When a surface Al atom (bonded to 3 N, and to C and Zn of the adsorbate; 1.7 Å below the adsorbate-free surface's top heavy atom; one of 2 alike) beside intact adsorbed ZnEt2 on AlN(0001), with three F for every four top Al atoms (coverage 1.00 per nm²) is calculated with HSE06 ΔSCF on r²SCAN+rVV10 geometries (remark: its lab check passed, but had no case like this; the slab has an unscreened polarization field; the slab's own field lowers the top's lines by roughly 0.55 eV against the substrate's; its calibration, in a metal, may not carry over; at best metastable, as a reacted form is lower; a bond of the surface opens), the binding energy Eb of the aluminum 2p3/2 level with respect to the vacuum level of the surface without adsorbates (calibrated to one measured line) is 80.21 eV.